According to r2SCAN meta-GGA, olivine-type LiMgPO4 has a total magnetic moment per atom of 0.00 μB/atom.